Formula, System, Functional, Remark, Result
H2O* + Cl* → HCl* + OH* over Mo(110) at an Cl precoverage of 5.3 per nm², 1.12 nm² cell, r²SCAN+rVV10//rev-vdW-DF2, "the same calculation in rev-vdW-DF2 missed its lab check on clean surfaces' barriers; an adsorbed state may be short-lived; the saddle has no imaginary mode on a rigid slab; the layer rearranges into a higher form than its reference, and a lower one may exist", reverse activation energy relative to the separately adsorbed products 0.31 eV
decomposition of adsorbed Si3H8 to adsorbed SiH3SiH2SiH2 and adsorbed H on silicon-terminated NbSi2(10-12) with 13.7 preadsorbed silicon atoms per square nanometer, 1.53 nm² cell, RPBE//rev-vdW-DF2, the layer has a lower arrangement that the search missed, reverse activation energy relative to the separately adsorbed products 1.70 eV; energy of the activated complex relative to the reactant in the gas phase 1.13 eV
surface reaction SiH4(ads) → SiH3(ads) + H(ads) on Ni/Si-terminated NiSi(111) initially covered with CO at 8.6 per nm², 1.16 nm² cell, RPBE//rev-vdW-DF2, "the surface itself rearranges; the layer rearranges into a higher form than its reference, and a lower one may exist; the barrier may be too low, as DFT didn't follow the whole path", reverse activation energy relative to the separately adsorbed products 2.12 eV; energy of the activated complex relative to the reactant in the gas phase 1.92 eV
surface reaction SiH2Cl2* → SiHCl2* + H* on the (110) face of CsCl-type RuSi with mixed Ru–Si termination and 2.1 preadsorbed C(CH2)3 per nm², "0.97 nm² cell, tmm: trimethylenemethane", rev-vdW-DF2, "this method missed its lab check on clean surfaces' barriers; the surface itself rearranges; the layer rearranges into a higher form than its reference, and a lower one may exist", "reverse activation energy relative to the separately adsorbed products 0.76 eV; energy of the activated complex relative to the reactant in the gas phase -1.07 eV; change in transition-state energy from the clean surface, with both energies relative to the gas 0.33 eV"
the reaction N2H4* + Cl* → NH2NH* + HCl* on Ir(111) precovered with 7.8 Cl per nm², 1.03 nm² cell, RPBE//rev-vdW-DF2, "the barrier may be too high, as the path starts above the reactants' lowest state; the layer rearranges into a higher form than its reference, and a lower one may exist; the search may have missed a lower arrangement of the layer", reverse activation energy relative to the separately adsorbed products 0.45 eV
reaction dmap* → CH3N(CH3)CH2C(CH3)O* + H* on Ni-terminated δ-Ni2Si(100) (axes b < a < c) precovered with 15.3 Si per nm², "1.05 nm² cell, dmap: 1-dimethylamino-2-propoxide", RPBE//rev-vdW-DF2, the surface itself rearranges; a structure isn't fully relaxed, reverse activation energy relative to the separately adsorbed products 1.66 eV
dissociation of adsorbed SiCl4 into adsorbed SiCl3 and adsorbed Cl on the Si-terminated (011) surface of PtSi (b < a < c setting) precovered with 10.1 Pt per nm², 1.58 nm² cell, r²SCAN+rVV10//rev-vdW-DF2, the same calculation in rev-vdW-DF2 missed its lab check on clean surfaces' barriers; the surface itself rearranges; an adsorbed state may be short-lived, reverse activation energy relative to the separately adsorbed products 2.37 eV
breakup of surface-bound HCOOH into adsorbed HCO and OH fragments on the (211) face of rhodium already carrying 2.8 CH2CHCH2 per square nanometer, 1.07 nm² cell, rev-vdW-DF2, "this method missed its lab check on clean surfaces' barriers; an adsorbed state may be short-lived; the layer rearranges into a higher form than its reference, and a lower one may exist", reverse activation energy relative to the separately adsorbed products 0.94 eV
the reaction HCOOH* → HCO* + OH* on Ru(0001) precovered with 2.9 tmm per nm², "1.02 nm² cell, tmm: trimethylenemethane", r²SCAN+rVV10//rev-vdW-DF2, the same calculation in rev-vdW-DF2 missed its lab check on clean surfaces' barriers; an adsorbed state may be short-lived, reverse activation energy relative to the separately adsorbed products 0.51 eV
surface reaction SiH4(ads) → SiH3(ads) + H(ads) on Co/Si-terminated CoSi(100) initially covered with CH2CHCH2 at 3.4 per nm², 1.17 nm² cell, optB88-vdW//rev-vdW-DF2, "the same calculation in rev-vdW-DF2 missed its lab check on clean surfaces' barriers; the layer rearranges into a higher form than its reference, and a lower one may exist", reverse activation energy relative to the separately adsorbed products 0.25 eV; energy of the activated complex relative to the reactant in the gas phase -0.53 eV
"dissociation of adsorbed Si3H8 into adsorbed SiH3SiH2SiH2 and H on O-covered, Si-terminated tetragonal WSi2(112) (12.9 O nm⁻²)", 1.24 nm² cell, RPBE//rev-vdW-DF2, the surface itself rearranges; may include a further rebuilding of the surface, reverse activation energy relative to the separately adsorbed products 1.45 eV; energy of the activated complex relative to the reactant in the gas phase 1.75 eV
dissociation of adsorbed SiH2Cl2 into adsorbed SiH2Cl and adsorbed Cl on the Si-terminated (011) surface of IrSi (b < a < c setting) precovered with 5.1 F per nm², 1.57 nm² cell, optB88-vdW//rev-vdW-DF2, "the same calculation in rev-vdW-DF2 missed its lab check on clean surfaces' barriers; only an estimate, as no saddle converged", reverse activation energy relative to the separately adsorbed products 1.12 eV
reaction Si3H8* → SiH3SiH2* + SiH3* on Si-terminated MnP-type RhSi(011) (axes b < a < c) precovered with 4.4 PF3 per nm², 1.58 nm² cell, r²SCAN+rVV10//rev-vdW-DF2, "the same calculation in rev-vdW-DF2 missed its lab check on clean surfaces' barriers; an adsorbed state may be short-lived; only an estimate, as no saddle converged", reverse activation energy relative to the separately adsorbed products 1.53 eV
"SiH3Cl* → SiH2Cl* + H* on Br-precovered, Si-terminated TaSi2(10-12) (7.9 Br/nm²)", 1.53 nm² cell, RPBE//rev-vdW-DF2, "the surface itself rearranges; the layer rearranges into a higher form than its reference, and a lower one may exist; an adsorbed state may be short-lived; the layer has a lower arrangement that the search missed; may include a further rebuilding of the surface", reverse activation energy relative to the separately adsorbed products 0.91 eV
decomposition of adsorbed MoOCl3 to adsorbed MoOCl2 and adsorbed Cl on silicon-terminated Mo3Si(110) with 17.7 preadsorbed silicon atoms per square nanometer, 1.35 nm² cell, r²SCAN+rVV10//rev-vdW-DF2, "the same calculation in rev-vdW-DF2 missed its lab check on clean surfaces' barriers; the surface itself rearranges; the layer rearranges into a higher form than its reference, and a lower one may exist; the search may have missed a lower arrangement of the layer; only an estimate, as no saddle converged; the top lies below the separated reactants or products", "reverse activation energy relative to the separately adsorbed products 0.65 eV; energy of the activated complex relative to the reactant in the gas phase -2.86 eV; change in transition-state energy from the clean surface, with both energies relative to the gas 0.21 eV"
surface reaction SiH3Cl* → SiH3* + Cl* on silicon-terminated tetragonal MoSi2(112) precovered with 4.0 N(CH3)2/nm², 1.24 nm² cell, rev-vdW-DF2, "this method missed its lab check on clean surfaces' barriers; an adsorbed state may be short-lived; the barrier may be too low, as DFT didn't follow the whole path", reverse activation energy relative to the separately adsorbed products 2.03 eV
reaction NH* → H* + N* on Al/Ni-terminated NiAl(110) precovered with 7.5 Al(CH3) per nm², 0.94 nm² cell, optB88-vdW//rev-vdW-DF2, "the same calculation in rev-vdW-DF2 missed its lab check on clean surfaces' barriers; the barrier may be too high, as the path starts above the reactants' lowest state; the surface itself rearranges; the layer rearranges into a higher form than its reference, and a lower one may exist", "reverse activation energy relative to the separately adsorbed products 2.00 eV; change in transition-state energy from the clean surface, with both energies relative to the gas 1.64 eV"